First-principles data

[LAK on r2SCAN geometries] amorphous oxide with a metal composition of In:Ga:Zn = 1:2:1, O atom (bonded to 2 Ga and 1 Zn; 2.53 Å from the defect) at an O vacancy holding one H (charge -1; as H on metal; the missing O was bonded to 2 Ga and 1 Zn; nearest metals Ga at 1.4 Å, Ga at 2.1 Å, Zn at 2.6 Å, Ga at 2.9 Å and Ga at 3.1 Å) (remark: such values missed their lab check; a learned potential made the glass; it may ionize in a larger cell; metals trap two of the electrons, and in HSE06 such forms are almost never as stable as charge +1): quadrupole coupling C_Q of ¹⁷O = 4.70 MHz
[LDA] monoclinic HfO2, space group P21/c, with Al on 12.5% and Mo on 6.25% of cation sites, stress-free, one quasi-random Hf26Al4Mo2O64 cell (remark: not checked against measurements): shortest edge of the pseudocubic cell = 5.004 Å, middle edge of the pseudocubic cell = 5.058 Å, longest edge of the pseudocubic cell = 5.222 Å
[r2SCAN] Cl_O defect in a-Ga-Zn-O (Ga/Zn = 1/1), at an O site originally bonded to Ga at 1.86 Å, Ga at 1.87 Å, Zn at 1.93 Å, Fermi level at the conduction band minimum, against ½Cl2 and ½O2 (remark: a learned potential made the glass; not checked against measurements; one site in one model): formation energy (charge +1) = 1.52 eV
[RPBE at r2SCAN's lattice] wurtzite AlN (space group P63mc), C on N's site next to C on N's site, charge +4, Cs symmetry, local vibrational mode: the only one, mainly a stretch of C-C: harmonic wavenumber = 1727 cm-1
[ωB97M-V//ωB97X-D3(BJ)] gas-phase dissociative electron attachment e⁻ + B(NH2)(NHtBu)2 → B(NH2)(NHtBu) + NHtBu⁻ (remark: not checked against measurements): thermochemical threshold energy at 0 K = 4.30 eV
[r2SCAN+rVV10] aminated monoclinic HfO2(001) with 3.8 bridging NH2 and 3.8 bridging OH per nm², loss peak (mostly the scissor of NH2 bonded to two Hf) in the infrared difference spectrum (after less before, reacting groups only, field normal to the surface, 20 cm-1 line width) of the step N-H* + MoO2Cl2 → N-MoO2Cl* + HCl, 1.1 nm² cell (remark: such values missed their lab check in r2SCAN+rVV10; the product may have lower forms): harmonic wavenumber = 1559 cm-1
[HSE06] t-phase (P42/nmc) HfO2 with Sr dopants on 3.12% of cation sites and both compensating (1.56%) and uncompensated (3.12%) vacancies on the O sublattice, stress-free, one quasi-random Hf31SrO61 cell (remark: not checked against measurements; the tetragonal cell is distorted, and is tetragonal only on average): shortest edge of the pseudocubic cell = 5.084 Å, middle edge of the pseudocubic cell = 5.094 Å, longest edge of the pseudocubic cell = 5.157 Å
[rev-vdW-DF2 on r2SCAN+rVV10 geometries] Si52N56H16 model of Si-rich a-SiN:H with 13% hydrogen content, reaction Si-Si + NH3 → Si-NH2 + H-Si of one molecule with one Si-Si bond, at one 2.37 Å bond picked as typical, with the attacked Si bonded to 2 N and 2 Si, and the leaving Si to 1 H, 2 N and 1 Si at angles of 100°, 114° and 119° to the bond (remark: not checked against measurements; the glass is a bond-switching model): energy of the molecule beside the bond before it reacts (relative to the free gas and the empty glass) = -0.55 eV
[binary-encounter-Bethe (BEB) theory on G0W0 levels//ωB97X-D3(BJ)] gaseous Zr(NEtMe)4, name: tetrakis(ethylmethylamido)zirconium (TEMAZ) (remark: not checked against measurements): peak total electron-impact ionization cross section = 53.2 Å², electron energy at the peak of the ionization cross section = 72 eV
[DD-PBE0 on HSE06 geometries] α-aluminium oxide, Mo-on-Al substitution (Mo_{Al}), charge -1, spin 1, about C3 symmetry, nucleus: O with 4 Al at 1.85 to 1.98 Å, 3.8 Å from the atom with the most spin, mean of 3 alike: isotropic ¹⁷O hyperfine coupling a = -0.89 MHz, axial ¹⁷O hyperfine coupling b (A∥ = a + 2b) = -0.22 MHz, quadrupole coupling eQVzz/h of ¹⁷O = 2.38 MHz, net spin on the atom (in its Voronoi cell) = 0.001 electrons
[binary-encounter-Bethe (BEB) theory on G0W0 levels//ωB97X-D3(BJ)] gaseous InCl2(NMe3), name: dichloro(trimethylamine)indium (remark: not checked against measurements): electron-impact ionization rate coefficient (Maxwellian electrons, kT = 2 eV) = 7.3e-16 m³/s, electron-impact ionization rate coefficient (Maxwellian electrons, kT = 3 eV) = 5.4e-15 m³/s, electron-impact ionization rate coefficient (Maxwellian electrons, kT = 5 eV) = 3.3e-14 m³/s, electron-impact ionization rate coefficient (Maxwellian electrons, kT = 10 eV) = 1.6e-13 m³/s
[HSE06 ΔSCF on r2SCAN geometries] hafnium zirconate (HfZrO4) (space group Pc, No. 7), N-on-O substitution adjacent to a Ta-on-Hf substitution (N_{O}–Ta_{Hf}), polar orthorhombic phase, Hf and Zr in alternate (001) planes, charge 0, on the O site with 2 Hf at 2.13 to 2.25 Å and 2 Zr at 2.13 to 2.26 Å, atom: N with 1 Ta at 1.97 Å, 2 Zr at 2.12 to 2.23 Å, 1 Hf at 2.25 Å and 2 O at 2.50 to 2.51 Å, part of the defect (remark: such values missed their lab check): core-level N 1s binding-energy shift (relative to N on O's site at charge -1) = 0.58 eV
[r2SCAN on r2SCAN+rVV10 geometries] hydroxylated hexagonal La2O3(0001), with 10.0 OH per nm², surface O atom (bonded to H and 2 La, and to Zr of the adsorbate; donating an H bond to O; 0.1 Å below the adsorbate-free surface's top heavy atom) beside the adsorbed product of the step O-H* + O-Zr(C5H5)(NMe2)2* → (O)2Zr(C5H5)(NMe2)* + HNMe2 (earlier: ZrCp(NMe2)3 binds at O-H and loses NMe2 as HNMe2), coverage 0.83 per nm² (remark: one of several forms of this termination; the surface is metastable, as it has a lower form; the product may have lower forms; a little less sure, as it converged slowly): Bader charge of O (with the core hole, counting its charge) = -0.89 e
[RPBE] Σ9 (221)[1-10] symmetric tilt GB in fcc Al with substitutional Bi, one Bi atom per 0.48 nm² of boundary, pulled along its normal at 0 K with the lateral lattice held, 80-site bicrystal 5.6 Å across at its narrowest with boundaries 14 Å apart, strain counted from the clean bicrystal's length, tension positive: normal stress (at 0% strain) = -1.6 GPa, normal stress (at 3% strain) = 1.0 GPa
[HSE06 on r2SCAN geometries] amorphous oxide with a metal composition of In:Ga:Zn = 1:1:2, O atom (bonded to 1 In, 1 Ga and 2 Zn at 1.86 to 2.14 Å), defect-free, quenched sample 7 (remark: such values missed their lab check; a learned potential made the glass): quadrupole coupling C_Q of ¹⁷O = -4.18 MHz
[HSE06] 4H-SiC (space group P63mc), O on C's site next to Ti on Si's site, in its lowest form at each charge (remark: not checked against measurements): lowest principal value of the elastic dipole (positive if it expands the crystal) (charge +2, Fermi level at the valence band top) = -7.1 eV, middle principal value of the elastic dipole (positive if it expands the crystal) (charge +2, Fermi level at the valence band top) = 5.6 eV, highest principal value of the elastic dipole (positive if it expands the crystal) (charge +2, Fermi level at the valence band top) = 13.0 eV
[r2SCAN] amorphous Ga2O3, Ga atom (bonded to 5 O at 1.85 to 2.04 Å), defect-free, quenched sample 6 (remark: such values missed their lab check; a learned potential made the glass; the sign means little, as η is near 1): quadrupole coupling C_Q of ⁷¹Ga = -31.2 MHz, field-gradient asymmetry η = 0.92
[ωB97M-V//ωB97X-D3(BJ)] gaseous Zr(NHtBu)(OMe)3, name: (tert-butylamido)trimethoxozirconium (remark: not checked against measurements): vertical ionization energy = 8.03 eV, adiabatic ionization energy = 7.39 eV
[RPBE] Ru substituting for Ti at the coincidence interface of C54 TiSi2(001) with Ti-terminated TiN(111), one solute atom per 1.38 nm², matched at 7:19 surface cells, rotated by 4.2°, TiN strained by -3.1% and -3.6%, with a the shortest axis and c the longest (remark: the same calculation in r2SCAN missed its lab check; an idealized interface, with no sites tried inside the TiN; the host has moments that may be an artifact; the interface was relaxed in a higher electronic state; the conductor would break within itself first): Rice-Wang change in the work of separation per solute atom (negative if embrittling) (solute on the TiSi2 fracture surface) = 0.08 eV
[HSE06] ZB gallium monoarsenide, B-on-Ga substitution adjacent to a Ga vacancy (B_{Ga}–V_{Ga}), charge 0, spin 3/2, about Cs symmetry, nucleus: As with 4 Ga at 2.45 to 2.47 Å, 7.27 Å from the atom with the most spin, mean of 2 alike (remark: the ground state is unsure; the isotropic part lacks core polarization; in a test radical the isotropic part was over 25% off the all-electron value): isotropic ⁷⁵As hyperfine coupling a = 11.4 MHz, axial ⁷⁵As hyperfine coupling b (A∥ = a + 2b) = 5.28 MHz
[RPBE] cluster of 4 Sb atoms on the bare NiAl(110) surface, lowest form found, unreacted with the surface (remark: the same calculation in r2SCAN+rVV10 missed its lab check): binding energy per atom against isolated adatoms (positive if bound) = 0.12 eV, energy to detach one atom as an isolated adatom = 0.25 eV, binding energy per atom against free atoms (positive if bound) = 3.10 eV, energy to split into adsorbed clusters of 2 and 2 atoms = 0.30 eV
[optB88-vdW on rev-vdW-DF2 geometries] bare Ir(111), ordered monolayer of the amine C6H7N (R-NH2 → RNH2*, R = phenyl), 5.24 molecules per nm², 2 per cell (remark: not checked against measurements; a thicker slab probably binds a little more strongly; not every molecule is bonded to the surface): reaction energy per molecule (from the uncoated surface and the gas, negative if favourable) = -1.14 eV
[HSE06-D3(BJ)//r2SCAN+rVV10] Ge(111) with a full layer of H, one on each top Ge atom, etch step (*Ge)3GeCl + Cl(g) → (*Ge)2GeCl2 + *Ge• (Cl• breaking the Ge-Ge back bond), 1.25 nm² cell (remark: not checked against measurements; its electronic state is in doubt; without the halogen atom's spin-orbit coupling): reaction energy (from the separated reactants to the product, at the best site found) = -1.15 eV
[BEEF-vdW on rescaled rev-vdW-DF2 geometries] subsurface O_i at the Si-terminated C49-TiSi2(021) surface, axes a < c < b, the most weakly bound atom of an adsorbed layer of 9.8 O atoms/nm² (8 per cell), with the others left on the surface, most stable site up to 2.37 Å deep (remark: the same calculation in rev-vdW-DF2 missed its lab check on pure metals; the real surface would probably be partly covered by its own adatoms; the layer reconstructs the surface, and other reconstructions may be lower; a whole plane shifted sideways, so it may depend on the slab's size; metastable, as a structure with another adatom moved lies over 1 eV lower): energy relative to O on the surface = 0.66 eV
[RPBE on rescaled rev-vdW-DF2 geometries] substitutional Pd at a site 4.3 Å below the Rh(111) surface (remark: the same calculation in rev-vdW-DF2 missed its lab check on pure metals): substitution energy (Pd taken from solid Pd, Rh returned to solid Rh) = 0.31 eV
[PBEsol on r2SCAN+rVV10 geometries] rock-salt MgO with 2 Hf for Mg and 2 Mg vacancies in 16 formula units, lowest arrangement found, stress-free, space group C2/m, pseudocubic axes a ≤ b ≤ c (remark: this method missed its lab check): optical permittivity along a = 3.46, optical permittivity along b = 3.45, optical permittivity along c = 3.45
[HSE06] rutile tin(IV) oxide (space group P4_2/mnm, No. 136), Hg-on-Sn substitution (Hg_{Sn}), net spin 2 μB at charge 0 and 1 μB at charge -1: transition level above valence band (0/-1) = 1.58 eV, transition level below conduction band (0/-1) = 1.29 eV
[r2SCAN with HSE06 band edges] Ga7AlAs8 (space group F-43m), interstitial Mn, an ordered alloy, in the growth that favours it most, with chemical potentials relative to the elements of -0.37 eV for Mn (remark: a lower state may be missing; not checked against measurements): formation energy with Fermi level at valence band top (charge +2) = 0.51 eV, formation energy with Fermi level at valence band top (charge +1) = 1.45 eV, formation energy with Fermi level in mid gap = 1.99 eV
[r2SCAN+rVV10 on rescaled r2SCAN geometries] RhAl (space group Pm-3m), Ar trapped at a vacancy of Al, Ar next to 8 Rh and 6 Al, including the vacancy's formation, Ar taken from Ar gas, removed Al referred to the pure element (remark: not checked against measurements): solution energy (without zero-point energy) = 8.26 eV, solution energy (with zero-point energy from r2SCAN) = 8.31 eV
[r2SCAN-D4/SMD//B3LYP-D4 with no outer waters] aqueous conversion of [Ti(C6H4O2)(H2O)4]⁺ (octahedral, doublet, ligand bound by 2 phenolic O) to [Ti(C6H5O2)(OH)(H2O)3]⁺ (octahedral, doublet, ligand bound by 1 phenolic O and 1 phenolic OH, protonated at coordinated phenolic O), balanced by liquid water; ligand, in any protonation state: catecholate (remark: not checked against measurements): standard Gibbs energy change at 25 °C = 13.0 kJ/mol
[HSE06] zincite (zinc monoxide), Ag-on-Zn substitution adjacent to an O vacancy (Ag_{Zn}–V_{O}), charge 0, spin 1/2, about Cs symmetry, nucleus: O with 4 Zn at 1.94 to 1.99 Å, 3.5 Å from the atom with the most spin, mean of 2 alike (remark: this charge is never the stable one): net p spin on the atom (in its PAW sphere) = 0.022 electrons
[r2SCAN] vanadium disilicide (VSi2) (space group P6_222, No. 180), O at an interstitial site (O_{i}), most stable site, O next to 2 Si and 2 V: vibrational energy ħω of O in the fixed host (lowest of three modes) = 62 meV, vibrational energy ħω of O in the fixed host (middle of three modes) = 72 meV, vibrational energy ħω of O in the fixed host (highest of three modes) = 84 meV